First-principles data

At the r²SCAN on HSE06 geometries level, Si on Al's site in wurtzite AlN (P63mc) (charge 0, spin 1/2, about Cs symmetry, nucleus: Al with 4 N at 1.88 to 1.91 Å, 5.22 Å from the atom with the most spin, mean of 2 alike) (remark: this charge is never the stable one) shows an aluminum-27 nuclear quadrupole coupling eQV_zz/h of 2.29 MHz and a spin-up minus spin-down electron count in the atom's Voronoi cell of 0.009 electrons. At the r²SCAN on HSE06 geometries level, the Al interstitial in diamond cubic silicon (charge +2, spin 1/2, about Td symmetry, nucleus: Al with 10 Si at 2.48 to 2.77 Å, part of the defect and with the most spin) shows an aluminum-27 nuclear quadrupole coupling eQV_zz/h of 0.00 MHz and a spin-up minus spin-down electron count in the atom's Voronoi cell of 0.228 electrons.